Calculated properties

Ni3Sb [Pm-3m, no. 221]; DFT-r2SCAN; lowest zone-centre optic mode frequency (negative when imaginary) 149.5 cm^-1
Sn8AuAg [C222, no. 21]; DFT-r2SCAN; average distance between Ag and its 8 nearest neighbours 2.910 Å
Au2ZnGeS2Se2 [C2, no. 5]; DFT-PBEsol (remark: doubtful: the gap is so narrow that the bands may be inverted); conduction-band effective mass 0.16 m0
LaSH [P-6m2, no. 187]; DFT-HSE06; average volume per atom 18.1 Å^3/atom